Within PET-OMAD-S (machine-learned potential), rock-salt CaS (Fm-3m) (+2% uniaxial strain along [001]) is found to have a strain energy per atom of 3.238 meV atom⁻¹ and an applied uniaxial stress (σ > 0 for tension) of 2.240 GPa.